DFT results

crystal  system  functional  remark  result
amorphous In-Ga-Zn-O (In:Ga:Zn = 3:2:1)  Ga atom (bonded to 5 O; 3.46 Å from the defect) at an O vacancy with one H 2.4 Å away (charge -1; as H on metal; the missing O was bonded to 1 In, 1 Ga and 2 Zn; the metals nearest to the vacant site are In at 1.7 Å, In at 1.9 Å, Ga at 2.5 Å, In at 2.5 Å and In at 3.4 Å)  DFT (r2SCAN)  not checked against measurements; a learned potential made the glass; it may ionize in a larger cell; metals trap two of the electrons, and in HSE06 such forms are almost never as stable as charge +1; without the cell's charged background, about 0.2 eV higher per unit of positive charge; with the core hole its sign may differ  initial-state Ga 1s binding energy relative to the average for gallium in the defect-free film 0.22 eV; initial-state Ga 1s core-level binding energy shift relative to the same atom in the defect-free structure 0.03 eV
perfect crystal of hcp Ru  strained along the (30-31) normal at 0 K, transverse cell clamped, shear-free, in the smallest cell so no slip can occur  DFT (r2SCAN)  not checked against measurements  σ_ideal (peak normal tensile stress) 49.3 GPa